Calculated properties

PBEsol on HSE06 geometries run on zinc-blende GaAs (space group F-43m), vacancy of Ga, charge -1, spin 1, about C3v symmetry, nucleus: As with 3 Ga at 2.44 to 2.46 Å, with the most spin, mean of 3 alike (remark: probably depends on the cell's size; the isotropic part lacks core polarization; in a test radical the isotropic part was over 25% off the all-electron value) finished: isotropic ⁷⁵As hyperfine coupling a = 141 MHz, axial ⁷⁵As hyperfine coupling b (A∥ = a + 2b) = 38.8 MHz